Calculations on cubic NbO2 (niobium dioxide) (Fm-3m, cubic) with revTPSS (remark: doubtful: it includes the strain energy of another functional's geometry) yield an E_f of -2.32 eV per atom. Experimentally, NbO2 (α, I41/a) has a formation enthalpy of -795.3 kJ/mol (298 K). With SevenNet-0 (machine-learned potential), we obtain for rhombohedral B2N3Sc (R32, rhombohedral) (remark: doubtful: it includes the strain energy of another functional's geometry) an E_f of -1.03 eV per atom. With WC, we obtain for tetragonal K3NbO8 (I-42m, tetragonal) (remark: doubtful: it includes the strain energy of another functional's geometry) an E_f of -1.46 eV per atom. Calculations on hexagonal MoAs (molybdenum monoarsenide) (P63/mmc, hexagonal) with PBEsol yield an E_f of -0.25 eV per atom.